Experimentally, RbAuO2 (Cmcm) has a density of 6.2 g/cm³ (KCuO2 type, X-ray diffraction).
Task: estimate the r2SCAN result for RbAuO2 (space group Cmcm).
Answer: density 5.87 g/cm³, energy above competing phases 39 meV/atom and cohesive energy 3.28 eV/atom

Task: estimate the HSE06 result for NaCdI3 (space group Fmmm).
Answer: volume 65 Å³ per atom

Task: estimate the r2SCAN result for Mg2V3N5 (space group P-1).
Answer: calculated least direct gap 0.16 eV

Task: estimate the r2SCAN result for PdF2 (space group P2_1/c).
Answer: shear modulus 29.9 GPa and Young's modulus 82 GPa